Simulation summary

Calculations on an O atom (neighbours Zn at 1.93 Å (which has 3 O), Zn at 2.02 Å (4 O), In at 2.10 Å (5 O), In at 2.25 Å (6 O); 2.25 Å from the defect) at an O vacancy (charge +2; the missing O was bonded to 1 In and 3 Zn; nearest metals Zn at 1.9 Å, Zn at 2.1 Å, In at 2.6 Å, Zn at 2.9 Å and Ga at 3.3 Å) in amorphous InGaZnO4 (cooled at 270 K/ps) (1 eV broadening, energy scale calibrated to ZnO's measured peak) with r2SCAN with half a core hole (remark: such values missed their lab check; a learned potential made the glass; includes a lasting rearrangement of the glass) yield an O K-edge XAS peak position (5th of 5 peaks) of 542.4 eV.
Calculations on a Si–vacancy defect pair (Si_{La}–V_{La}) in A-type La2O3 (charge -2, C1 but nearly Cs symmetry, local vibrational mode: the 3rd highest of 5) with DFT (r2SCAN) (remark: its lab check passed, but had no case like this) yield a ν_harm of 816 1/cm and a harmonic wavenumber for ²⁸Si → ³⁰Si isotopic substitution at the Si atom of the defect of 804 1/cm.
With DFT (r2SCAN), we obtain for Rh on Zr's site in HfZrO4 (Cmmm) a Bader charge on Rh for defect charge state q = +2 of 2.03 e, a Bader charge on Rh for defect charge state q = +1 of 1.89 e, a Bader charge on Rh for defect charge state q = 0 of 1.70 e, a Bader charge on Rh for defect charge state q = -1 of 1.44 e, a Bader charge on Rh for defect charge state q = -2 of 1.12 e and a Bader charge on Rh for defect charge state q = -3 of 0.78 e.
With RPBE, we obtain for sulfur diffusion along the Σ=5 (001) twist boundary of face-centred cubic Ir (remark: the same calculation in r2SCAN missed its lab check) an E_seg relative to the most stable bulk Ir site (negative = bound) of -1.54 eV.
With RPBE//r2SCAN+rVV10, we obtain for the reaction N-H* + Ta(NtBu)(NMe2)3 → N-Ta(NtBu)(NMe2)2* + HNMe2 (first ligand exchange) on β-Si3N4(0001) with 6.0 NH2 and 6.0 NH per nm² (1.50 nm² cell) (remark: r2SCAN+rVV10 missed its lab check on barriers) a forward barrier from the adsorbed state of 1.78 eV, a ΔE_TS (vs. separated reactants) of 2.32 eV, a reverse activation energy relative to the adsorbed products of 0.54 eV and an overall E_a (max. rise from any state to a later state, incl. desorption) of 2.32 eV.
With rev-vdW-DF2, we obtain for the reaction Mo((CH3)3CN)2(N(CH3)2)2* → Mo(CH3C(CH2)(CH3)N)((CH3)3CN)(N(CH3)2)2* + H* on Mo(321) precovered with 9.0 NH per nm² (1.67 nm² cell) (remark: this method missed its lab check on clean surfaces' barriers; the barrier may be far too high, as the path may not begin at the reactant's lowest pose; the search may have missed a lower arrangement of the layer; any barrier to entering the layer is left out) an E_TS − E(gas-phase reactant) of 0.15 eV.
Calculations on Gd-substituted rutile TiO2 with interstitial hydrogen (16-f.u. supercell, 1 Gd_Ti, 1 H_i) (most stable of the configurations tested, unstressed, P1 space group) with DD-PBE0 on r2SCAN+rVV10 geometries (remark: not checked against measurements; the rutile cell can't hold a distortion that may lower it; 4f levels left out) yield a theoretical band gap of 3.2 eV.
Calculations on a N–Zn defect pair (N_{O}–Zn_{i}) in ZnO (charge +1, C1 symmetry, local vibrational mode: the highest of 3 found about its light atoms, mainly a stretch of Zn-N) with HSE06 at r2SCAN's lattice (remark: its lab check passed, but had no case like this) yield a ν_harm of 672 1/cm.
Calculations on an O atom (of a hydroxyl; neighbours Zn at 1.99 Å (which has 4 O), Zn at 2.01 Å (4 O), Zn at 2.18 Å (3 O); H at 0.992 Å; 0.99 Å from the defect) at interstitial H (charge -1; as a hydroxyl; nearest metals Zn at 2.3 Å, Zn at 2.5 Å, Zn at 2.6 Å, Zn at 2.6 Å and Ga at 2.8 Å) in a-GaZnO (Ga:Zn = 1:1) with DFT (r2SCAN) (remark: not checked against measurements; a learned potential made the glass; metals trap two of the electrons; without the cell's charged background, about 0.2 eV higher per unit of positive charge; with the core hole its sign may differ) yield an O 1s BE shift (initial state only) vs. mean O BE of the defect-free film of -0.05 eV and a defect-induced initial-state shift in the O 1s binding energy of the same atom of 0.40 eV.
With r2SCAN+rVV10 on rescaled r2SCAN geometries, we obtain for the bound He–vacancy pair, with the vacancy on the Mo site, in Mo3Si (Pm-3n, No. 223) (He in a Mo vacancy surrounded by 2 Mo and 4 Si, vacancy creation included, He supplied as gas, removed Mo to pure Mo) (remark: not checked against measurements) a dissolution energy neglecting zero-point vibrations of 3.73 eV and a ZPE-corrected solution energy (ZPE from r2SCAN) of 3.82 eV.
Calculations on gaseous Cr(CO)4(CNMe) (name: tetracarbonyl(methyl isocyanide)chromium) with PBE0-D3(BJ)//ωB97X-D3(BJ) (remark: not checked against measurements; the double hybrid and the other functionals disagree) yield a vertical electron affinity of 1.30 eV.
Calculations on the 8-formula-unit BaTiO3 perovskite supercell with 1 Sr substituted for Ba and 1 Zr for Ti (stress-free crystal modeled by one SQS with R3m symmetry, pseudocubic lattice constants a ≤ b ≤ c) with PBEsol on r2SCAN+rVV10 geometries (remark: this method missed its lab check) yield a high-frequency dielectric constant along a of 5.71, a high-frequency dielectric constant along b of 5.71 and an ε_∞ along c of 5.71.
Calculations on an ordered monolayer of the thiol C10H5F17S (R-SH → RS* + H*, R = 1H,1H,2H,2H-perfluorodecyl, H* on a surface anion) on bare rutile SnO2(110) (3.11 molecules per nm², 2 per cell) with r2SCAN+rVV10 on rev-vdW-DF2 geometries (remark: this kind of calculation missed its lab check; sensitive to the slab's thickness; such changes were mostly too negative) yield a Φ_coated − Φ_uncoated (step in E_vac at zero band bending) of -0.21 eV.
Calculations on interstitial Ga near the a-HfO2/a-In3GaZn2O8 interface (0.6 Å into the amorphous In3GaZn2O8 from interface 2, bonded to 6 O at charge +3, Fermi level at the VBM of amorphous In3GaZn2O8, against α-Ga) with HISS (remark: one site in one model; includes a wider rearrangement of the stack; not converged with the cell's size; a hybrid's energy for a metal is a doubtful reference; not checked against measurements) yield a formation energy (q = +3) of -9.79 eV.
Calculations on a dangling bond of Ge3≡Ge• type near the Ge(001)/GeO2 interface (0.9 Å into the Ge from interface 1, total charge 0, reaction: among the atoms of Ge• + NH3, a step that breaks Ge-Ge and N-H and forms Ge-H and Ge-N) with r2SCAN + transition-state theory with a kT/h prefactor (remark: one path at one site in one model; a more direct path may be much lower; may include a change elsewhere in the stack; more than one step, with one saddle converged; not checked against measurements) yield a decadic logarithm of the forward rate constant in 1/s, corrected for zero-point energy, at 125 °C of -14.2 and a decadic logarithm of the forward rate constant in 1/s, corrected for zero-point energy, at 400 °C of -2.9.
With rev-vdW-DF2, we obtain for monolayer H-MoTe2 on a polar CuBiP2S6 monolayer (√3×√3 on 1×1 cells, rotated by 30°, the polar layer strained to fit, the polar layer's dipole towards H-MoTe2, which lies on its side with the Cu) (remark: not checked against measurements) an out-of-plane electrostatic potential difference Δφ, vacuum above minus below of 0.345 V.
Calculations on the splitting of surface-bound Al(N(CH3)3) into Al and N(CH3)3 adsorbates on a NiAl(100) slab terminated by a layer of aluminum with harmonic transition-state theory on optB88-vdW//rev-vdW-DF2 (remark: the same calculation in rev-vdW-DF2 missed its lab check on barriers) yield a base-10 logarithm of the forward reaction rate constant in s⁻¹ at 200 °C of 5.1, a base-10 logarithm of the forward reaction rate constant in s⁻¹ at 300 °C of 6.6, a base-10 logarithm of the forward reaction rate constant in s⁻¹ at 400 °C of 7.7 and a lg(k_rev/s⁻¹) at 300 °C, site-normalised, unit coverages of 7.1.
With RPBE//rev-vdW-DF2, we obtain for cyclo-CCH2CHCHCCHCHCH adsorbed on Rh(100) (remark: the same calculation in rev-vdW-DF2 missed its lab check) a formation energy relative to CH4(g) and H2(g) of 10.07 eV.
With r2SCAN molecular dynamics, we obtain for the recoil ejection of MgF4 from the surface of MgO(100) with each replaced O exchanged for 2 F, 2.8 per nm², starting from the bare surface (kick along the outward normal to the group MgF4 as a whole with ligands that it shared with its neighbours, which has 4 F-Mg bonds to the surface and whose Mg is outermost, 1.41 nm² cell at 0 K) (remark: not checked against measurements) an estimated outward kinetic energy of the ejected MgF4 after a recoil of 23.41 eV of 6.42 eV.
Calculations on a Zn atom (in C2H5Zn; bonded to C, and to 2 O of the surface) of the adsorbed product of the step O-H* + ZnEt2 → O-ZnEt* + C2H6 on amorphous Al2O3 with a surface OH density of 7.2 nm⁻² (surface coverage 0.90 nm⁻²) with PBEsol ΔSCF on r2SCAN+rVV10 geometries (remark: not checked against measurements; one small patch, and a learned potential made the glass; the surface is metastable, as it has a lower form; the product may have lower forms) yield a ΔBE of Zn 2p3/2 vs. 2-fold C-coordinated Zn in gas-phase Zn(C2H5)2 of -0.80 eV.
Calculations on the solute AlCl2(H2O)-SbH2 in liquid H2O (reactant, before attack at the bond written as a dash) with ωB97M-V/SMD//B3LYP-D4 yield a Wiberg bond order (WBO) of the aluminum–antimony bond to the leaving group of 0.93, an IAO charge on the central Al atom of 0.91 e, an IAO-derived partial atomic charge on the Sb being displaced of 0.02 e, an energy of the highest occupied molecular orbital of -8.376 eV and a lowest unoccupied molecular orbital (LUMO) energy (state may be diffuse) of 0.508 eV.
With DFT (r2SCAN), we obtain for a Ga atom (bonded to 4 O; 3.76 Å from the defect) at an O vacancy (charge 0; the missing O was bonded to 2 Ga and 1 Zn; nearest metals Ga at 1.2 Å, Ga at 1.5 Å, Zn at 2.7 Å, Ga at 3.5 Å and Zn at 3.6 Å) in a-GaZnO (Ga:Zn = 2:1) (remark: not checked against measurements; a learned potential made the glass; includes a lasting rearrangement of the glass; with the core hole its sign may differ) a Ga 1s BE shift (initial state only) vs. mean Ga BE of the defect-free film of -0.25 eV and a defect-induced initial-state shift in the Ga 1s binding energy of the same atom of 0.10 eV.
Calculations on the aqueous cleavage of the Si-O bond of SiF3-OTi(OH)3 (a cluster model of a silicate of Ti) by HF2⁻ (3 further explicit waters, etchant at 1 mol/L, associative path) with r2SCAN-D4/SMD//B3LYP-D4 (remark: this method missed its lab check; includes the metal's uptake of water; the metal may hold too few waters; forms with a further bridge, which can be much lower, were left out) yield a G_rel of the reactant complex (RC) at 25 °C, with the infinitely separated reactants set to zero of -4.3 kJ mol⁻¹, a Gibbs energy of activation for TS1 measured from the separated reactants (Si-F formation and H transfer, 25 °C) of 14.2 kJ mol⁻¹, a Gibbs free energy of the first intermediate (adduct) relative to the separated reactants at 25 °C of -36.8 kJ mol⁻¹, a Gibbs free energy of TS2 (Si–F bond formation) relative to the separated reactants at 25 °C of -8.3 kJ mol⁻¹, a G(INT2, adduct) − G(separated reactants) at 25 °C of -59.8 kJ mol⁻¹ and a Gibbs free energy change at 25 °C from the separated reactants to the third transition state (3 H transfers) of -14.5 kJ mol⁻¹.
Calculations on Au on Si's site next to interstitial Cr in diamond cubic Si (Fd-3m) (net spin 3 μB at charge 0 and 4 μB at charge -1) with DD-r2SCAN (remark: such values missed their lab check) yield a vertical optical transition energy for electron ionization at q = -1 of 0.23 eV, an E_em^vert (h⁺ capture, initial q = -1) of 0.92 eV and a vertical hole photoionization energy of the defect in charge state 0 of 1.10 eV.
With RPBE ΔSCF on r2SCAN+rVV10 geometries, we obtain for a Cl atom (bonded to 3 Ru of the surface; one of 2 alike) of reacted WCl6 (split into Cl4W (on Ru) and 2 × Cl (on Ru)) on adsorbate-free Ru (0001) facet (surface coverage 0.99 nm⁻²) (remark: its lab check passed, but had no case like this; other products may be lower) an E_B(Cl 2p3/2) (E_F = 0, calibrated to one experimental line) of 198.88 eV.
Calculations on a Ta atom occupying a Ga lattice site in GaN (charge +1, spin 1/2, about Cs symmetry, nucleus: Ga with 4 N at 1.93 to 1.97 Å, 3.28 Å from the atom with the most spin, mean of 2 alike) with hybrid DFT (HSE06) (remark: the isotropic part lacks core polarization) yield an isotropic hf interaction constant a of ⁶⁹Ga of 44.6 MHz and a Ga-69 dipolar hyperfine constant A_dip (A∥ = A_iso + 2A_dip) of 2.12 MHz.
Calculations on an Ag interstitial defect in ordered GeSe0.25S0.75 (P-1, No. 2) (alloy with an ordered atomic arrangement) with r2SCAN+rVV10 yield a distance between Ag and its nearest neighbor Ge in the +1 charge state of 2.46 Å and a distance between Ag and its nearest neighbor Ge in the -1 charge state of 2.45 Å.
With HSE06-D3(BJ)//r2SCAN+rVV10, we obtain for the etch step (*O)2SiF2 + HF(g) → (*O)SiF3 + *OH (HF breaking the Si-O back bond; once the site has reacted with 1 HF) on amorphous SiO2 with 1.4 free OH per nm² (at the Si that starts bonded to F at 1.58, F at 1.58, O at 1.59 and O at 1.61 Å, whose 1.59 Å bond breaks, 1.45 nm² cell) (remark: r2SCAN+rVV10 missed its lab check on barriers; one patch of a glass that a learned potential made; one site of one small amorphous model; the surface is metastable, as it has a lower form) a forward barrier from the adsorbed state of 1.05 eV, a ΔE_TS vs. isolated reactants of 0.61 eV and an overall reaction barrier, taken as the greatest climb from any state to one after it of 1.05 eV.
Calculations on gaseous InH(OH) (name: hydrido(hydroxo)indium) with binary-encounter-Bethe (BEB) theory on Hartree-Fock orbitals with an ωB97M-V threshold (remark: this method missed its lab check) yield a peak electron-impact TICS of 6.33 Å².
Calculations on an O atom (bonded to 1 In and 2 Ga; 2.77 Å from the defect) at an O vacancy (charge +2; the missing O was bonded to 1 In and 3 Ga; nearest metals Ga at 1.8 Å, Ga at 2.3 Å, In at 2.8 Å, Ga at 3.2 Å and Ga at 3.5 Å) in amorphous In-Ga oxide (In:Ga = 1:2) with HSE06 on r2SCAN geometries (remark: such values missed their lab check; a learned potential made the glass) yield a ¹⁷O quadrupole coupling C_Q (eQV_zz/h) of 6.12 MHz.
Calculations on interstitial Si in orthorhombic Sb2Se3 (Pnma) with r2SCAN+rVV10 with HSE06 band edges (remark: a lower state may be missing) yield a (+4/+2) thermodynamic transition level above the valence band edge of 0.44 eV, a (+4/+2) thermodynamic transition level below the conduction band edge of 0.97 eV, a (+2/0) thermodynamic transition level above the valence band edge of 1.32 eV and a (+2/0) thermodynamic transition level below the conduction band edge of 0.09 eV.
With PBE0-D3(BJ)//ωB97X-D3(BJ), we obtain for the reactant complex of the gas-phase abstraction RuF5 + CH3 → RuF4 + CH3F (quintet) (remark: not checked against measurements) a H − H(separated reactants) at 298 K of -92.1 kJ mol⁻¹.